Simulation summary

Task: estimate the r2SCAN+D3(BJ) result for GaB3N3P [P3m1] (on the lattice of AlB3N3P).
Answer: average nearest-neighbor distance 1.680 angstrom and mean Ga-site bond distance (CN = 3) 1.716 angstrom

Task: estimate the revTPSS result for trigonal Al4B2N3P3 [#156].
Answer: electronic density of states near the Fermi level (within about 0.4 eV) 0.183 states/eV per atom